{"formula": "hexagonal RuFe", "sg": "P6_3/mmc, No. 194", "xc": "PBEsol", "formation energy [eV/atom]": 0.14}
{"formula": "triclinic OsCl5", "sg": "P-1, No. 2", "xc": "r2SCAN+rVV10", "formation energy [eV/atom]": -0.68}
{"formula": "hexagonal BiAu3Pt2La3", "sg": "P-62m, No. 189", "xc": "PBEsol", "formation energy [eV/atom]": -0.87}
{"formula": "orthorhombic Al4HfGeSb", "sg": "Pmm2, No. 25", "xc": "r²SCAN", "formation energy [eV/atom]": -0.18}
{"formula": "hexagonal CrAuS2", "sg": "P6_3/mmc, No. 194", "xc": "r²SCAN", "formation energy [eV/atom]": -0.76}
{"formula": "rhombohedral Al4PdNiFe2", "sg": "R-3m, No. 166", "xc": "r2SCAN+rVV10", "formation energy [eV/atom]": -0.48}
{"formula": "monoclinic InScZnSe4", "sg": "C2/c, No. 15", "xc": "r2SCAN+rVV10", "formation energy [eV/atom]": -1.18}
{"formula": "monoclinic Ga3MnO6", "sg": "C2/m, No. 12", "xc": "r2SCAN+U", "formation energy [eV/atom]": -2.06}
{"formula": "orthorhombic Co2GeO5", "sg": "Pnma, No. 62", "xc": "r2SCAN+U", "formation energy [eV/atom]": -1.35}
{"formula": "monoclinic SiSO4", "sg": "P2_1, No. 4", "xc": "r2SCAN+rVV10", "formation energy [eV/atom]": -2.03}
{"formula": "orthorhombic ZnSr", "sg": "Cmcm, No. 63", "xc": "r²SCAN", "formation energy [eV/atom]": -0.20}
{"formula": "monoclinic NiYCaF7", "sg": "P2_1, No. 4", "xc": "r2SCAN+U", "formation energy [eV/atom]": -3.75}
{"formula": "rhombohedral Be4BC2N", "sg": "R-3m, No. 166", "xc": "r²SCAN", "formation energy [eV/atom]": -0.28}
{"formula": "trigonal HfTe5", "sg": "P-3m1, No. 164", "case": "non-spin-polarized", "xc": "r2SCAN+rVV10", "formation energy [eV/atom]": -0.43}
{"formula": "monoclinic MoZr3N5", "sg": "C2/m, No. 12", "xc": "r²SCAN", "formation energy [eV/atom]": -1.50}
{"formula": "trigonal SnHfYN3", "sg": "P3m1, No. 156", "xc": "r2SCAN+rVV10", "formation energy [eV/atom]": -1.34}
{"formula": "trigonal TiSbTe4", "sg": "P3, No. 143", "xc": "r2SCAN+rVV10", "formation energy [eV/atom]": -0.43}
{"formula": "YSbSe4", "sg": "Pnma", "xc": "r2SCAN+rVV10", "formation energy [eV/atom]": -1.01}
{"formula": "monoclinic TiCrCuO4", "sg": "P2_1, No. 4", "xc": "r2SCAN+U", "formation energy [eV/atom]": -2.28}
{"formula": "monoclinic PdFeBi2O6", "sg": "Pc, No. 7", "xc": "r2SCAN+U+rVV10", "formation energy [eV/atom]": -1.26}
{"formula": "tetragonal CoLiF4", "sg": "I4_1md, No. 109", "xc": "r2SCAN+U", "formation energy [eV/atom]": -2.50}
{"formula": "triclinic AlHfO5B", "sg": "P-1, No. 2", "xc": "r²SCAN", "formation energy [eV/atom]": -3.21}
{"formula": "monoclinic GeSi2Se6", "sg": "C2/c, No. 15", "xc": "r2SCAN+rVV10", "formation energy [eV/atom]": -0.43}
{"formula": "monoclinic GeSb2Se5", "sg": "C2/m, No. 12", "xc": "r2SCAN+rVV10", "formation energy [eV/atom]": -0.28}
{"formula": "orthorhombic Mo3LaN5", "sg": "Pbcm, No. 57", "case": "non-spin-polarized", "xc": "r²SCAN", "formation energy [eV/atom]": -0.93}
{"formula": "CoNiB", "sg": "P4/mbm", "xc": "r²SCAN", "formation energy [eV/atom]": -0.22}
{"formula": "orthorhombic NiBaN", "sg": "Pnma, No. 62", "xc": "PBEsol", "formation energy [eV/atom]": -0.52}
{"formula": "monoclinic Ti2SeS2", "sg": "C2/c, No. 15", "xc": "HSE06+D3", "formation energy [eV/atom]": -1.52}
{"formula": "monoclinic Ni2P2O7", "sg": "Cc, No. 9", "xc": "r2SCAN+U", "formation energy [eV/atom]": -2.07}
{"formula": "tetragonal SnFeSe3", "sg": "I-4m2, No. 119", "xc": "r2SCAN+rVV10", "formation energy [eV/atom]": -0.08}
{"formula": "orthorhombic V4Si", "sg": "Cmmm, No. 65", "xc": "r²SCAN", "formation energy [eV/atom]": -0.37}
{"formula": "tetragonal RuFeCo2S5", "sg": "I-4, No. 82", "xc": "r2SCAN+rVV10", "formation energy [eV/atom]": -0.50}